{"formula": "chalcopyrite CdGeP2", "xc": "DD-RSH-CAM", "calculated largest spacing between adjacent energy levels near the Fermi level [eV]": 1.685, "calculated highest occupied to lowest unoccupied eigenvalue gap [eV]": 1.685, "experiment": "band gap = 1.72 eV (chalcopyrite, 300 K, direct, undoped)"}
{"formula": "Cu2 In1 Sc2", "sg": "P4/mbm", "case": "(1 0 1) surface, 12.3 Å thick film", "xc": "BEEF-vdW", "remark": "doubtful: it includes the strain energy of another functional's geometry", "γ_surf [J m⁻²]": 1.39}
{"formula": "Ag1 La5 Mg4", "sg": "P4/mmm", "case": "Cu_Ag center, substitution level 1/4", "xc": "r²SCAN", "mean density of states in a window of roughly ±0.4 eV centred on EF [states/eV per atom]": 0.994}
{"formula": "Mg1 Zn2 Zr1", "case": "(110) slab, about 12 Å thick, with lithium in place of the outermost magnesium", "xc": "HSE", "mean density of states in a window of roughly ±0.2 eV centred on EF [states/eV per atom]": 0.477}
{"formula": "Bi1 Ga1 Sb1 Ti3 Zr3", "sg": "P-6", "xc": "DFT-LDA", "remark": "doubtful: it includes the strain energy of another functional's geometry", "E_mix (ref. Zr3Ti3GaSb2 and Zr3Ti3GaBi2, both P-62m) [meV/atom]": 1.516}
{"formula": "Cr8 Sn1", "sg": "I4/mmm", "xc": "GGA-PBEsol", "volume per atom [Å³ per atom]": 12.1}
{"formula": "Cr1 N5 Nb2 Ta2", "sg": "I4mm", "case": "(1 1 0) surface, 8.6 Å thick film", "xc": "r²SCAN", "remark": "not the ground state", "avg. NN distance rNN [Å]": 2.127, "film thickness measured between the outermost atomic centers [Å]": 7.141, "separation of the closest pair of atoms [Å]": 2.072}
{"formula": "Nb", "sg": "Im-3m", "case": "Ba substituting for Nb, 3.12% Ba", "xc": "r²SCAN", "mean density of states in a window of roughly ±0.4 eV centred on EF [states/eV per atom]": 1.308}